[Ru(C2H7NO)(OH)(H2O)4]⁺ in aqueous solution, octahedral, singlet, ligand bound by 1 amine N, protonated at alcohol O; ligand, in any protonation state: ethanolamine by B3LYP-D4/C-PCM with no outer waters → ruthenium–amine nitrogen bond length 2.110 Å, d(Ru–OH) 2.095 Å, d_min(Ru–OH2) 2.154 Å, d_max(Ru–OH2) 2.202 Å